{"compound": "the gas-phase dissociative electron attachment e⁻ + BH2(OtBu) → BH(OtBu) + H⁻", "method": "r2SCAN-D4//ωB97X-D3(BJ)", "remark": "not checked against measurements", "thermochemical reaction threshold ΔE(0 K) [eV]": 3.48}
{"compound": "dissociative ionization of gaseous MoHF₂ into MoHF + F⁺ + 2 e⁻ by electron impact", "method": "CCSD(T)//ωB97X-D3(BJ)", "remark": "not checked against measurements", "thermochemical reaction threshold ΔE(0 K) [eV]": 22.69}
{"compound": "H-atom loss on electron ionization of gaseous CH₂BrI (products: CHBrI⁺ + H + 2 e⁻)", "method": "CCSD(T)//ωB97X-D3(BJ)", "thermochemical reaction threshold ΔE(0 K) [eV]": 12.00}
{"compound": "gas-phase dissociative electron attachment e⁻ + GeH2Et → GeH2⁻ + C2H5", "method": "ωB97M-V//ωB97X-D3(BJ)", "remark": "not checked against measurements", "thermochemical reaction threshold ΔE(0 K) [eV]": 0.92}
{"compound": "the gas-phase dissociative ionization e⁻ + BEt2 → BEt + C2H5⁺ + 2 e⁻", "method": "PBE0-D3(BJ)//ωB97X-D3(BJ)", "remark": "not checked against measurements", "thermochemical reaction threshold ΔE(0 K) [eV]": 11.47}
{"compound": "gas-phase dissociative ionization e⁻ + SiF3(hfac) → SiF3 + hfac⁺ (rearranged) + 2 e⁻", "system": "hfac: hexafluoroacetylacetonato", "method": "r2SCAN-D4//ωB97X-D3(BJ)", "remark": "not checked against measurements", "thermochemical reaction threshold ΔE(0 K) [eV]": 14.49}
{"compound": "O-atom loss on electron ionization of gaseous RuOCl₃ (products: RuCl₃⁺ + O + 2 e⁻)", "method": "r2SCAN-D4//ωB97X-D3(BJ)", "remark": "not checked against measurements", "thermochemical reaction threshold ΔE(0 K) [eV]": 13.76}
{"compound": "the gas-phase dissociative electron attachment e⁻ + SiF2(OEt) → SiF2⁻ + OEt", "method": "PBE0-D3(BJ)//ωB97X-D3(BJ)", "remark": "not checked against measurements; a structure keeps a stray imaginary mode", "thermochemical reaction threshold ΔE(0 K) [eV]": 2.37}
{"compound": "gas-phase dissociative electron attachment e⁻ + MgMe(OH) → Mg(OH) + CH3⁻", "method": "r2SCAN-D4//ωB97X-D3(BJ)", "remark": "not checked against measurements", "thermochemical reaction threshold ΔE(0 K) [eV]": 2.58}
{"compound": "gas-phase dissociative electron attachment e⁻ + SnMe2 → SnMe + CH3⁻", "method": "B2GP-PLYP-D3(BJ)//ωB97X-D3(BJ)", "remark": "not checked against measurements", "thermochemical reaction threshold ΔE(0 K) [eV]": 2.36}
{"compound": "reaction CHF₂CHF(g) + e⁻ → C₂HF₃⁺(g) + H⁻(g) + e⁻", "system": "parent molecule: 1,2,2-trifluoroethyl radical", "method": "PBE0-D3(BJ)//ωB97X-D3(BJ)", "remark": "not checked against measurements", "thermochemical reaction threshold ΔE(0 K) [eV]": 11.04}
{"compound": "gas-phase dissociative ionization e⁻ + AlCl(OiPr) → AlCl⁺ + OiPr + 2 e⁻", "method": "r2SCAN-D4//ωB97X-D3(BJ)", "remark": "not checked against measurements", "thermochemical reaction threshold ΔE(0 K) [eV]": 11.98}
{"compound": "gas-phase dissociative ionization e⁻ + Se(vinyl)2 → Se(vinyl)⁺ (rearranged) + C2H3 + 2 e⁻", "method": "r2SCAN-D4//ωB97X-D3(BJ)", "remark": "not checked against measurements; a ground state's spin is unsure", "thermochemical reaction threshold ΔE(0 K) [eV]": 11.32}
{"compound": "reaction CF₃CHFCHF₂(g) + e⁻ → CF₃CHFCHF⁺(g) + F⁻(g) + e⁻", "system": "parent molecule: 1,1,1,2,3,3-hexafluoropropane", "method": "PBE0-D3(BJ)//ωB97X-D3(BJ)", "remark": "not checked against measurements", "thermochemical reaction threshold ΔE(0 K) [eV]": 10.61}
{"compound": "TeS + S⁻ channel of DEA to gaseous TeS₂", "method": "PBE0-D3(BJ)//ωB97X-D3(BJ)", "remark": "not checked against measurements", "thermochemical reaction threshold ΔE(0 K) [eV]": 0.49}
{"compound": "gas-phase dissociative ionization e⁻ + TaCl4(OPh) → TaCl4 + OPh⁺ + 2 e⁻", "method": "PBE0-D3(BJ)//ωB97X-D3(BJ)", "remark": "not checked against measurements", "thermochemical reaction threshold ΔE(0 K) [eV]": 11.92}